compound & symmetry & functional & volume [A^3/atom] \\
\hline
Zr$_{5}$MoN$_{6}$ & P$\bar{3}$m1 & PET-OMAD-S (machine-learned potential) & 11.4 \\